Calculated properties

| Formula | Symmetry | Functional | Remark | Result |
|---|---|---|---|---|
| Ti2Ga3Al4 | C2/m | DFT (r2SCAN) | - | Drude plasma frequency 3.30 eV; rms Fermi velocity ⟨v_F²⟩^(1/2) 4.10 ×10⁵ m/s; ρ$_{0}$ × λ 19.9 ×10⁻¹⁶ Ω m²; smallest intraband plasma frequency 2.99 eV; largest principal value of ω$_{p}$ 3.78 eV; resistivity × MFP along the best axis 16.4 ×10⁻¹⁶ Ω m² |
| Al$_{2}$IrLi | Fm$\bar{3}$m | DFT (r2SCAN) | metallic, and in good metals electrons carry most of the heat | K/G 2.16; longitudinal speed of sound 5.54 km s⁻¹; transverse elastic wave velocity v$_{t}$ 2.96 km s⁻¹; mean sound speed 3.31 km s⁻¹; characteristic Debye temperature Θ 414 K; κ$_{ph}$,min 1.1 W/(m·K) |
| In$_{6}$PdSr$_{2}$ | P$\bar{3}$m1 | DFT (r2SCAN) | - | real part of the relative permittivity at 633 nm -14; ε$_{2}$ at 633 nm 13 |
| TlBe2VF8 | R-3 | hybrid DFT (HSE06) | - | computed VBM–CBM gap 3.80 eV |